crystal & space group & system & functional & remark & K (= Z*$_{w}$·ρ, j ∥ jump direction, negative along the electron flow) [μΩ cm] \\
\hline
Ru & P63/mmc & jump of one solute Ir atom into a neighboring Ru vacancy, 2.64 Å jump with fractional vector 0.33, 0.67, 0.5 & RPBE + a wind-force scattering model & the same calculation in r2SCAN missed its lab check; its sign is often wrong in transition metals & 98 \\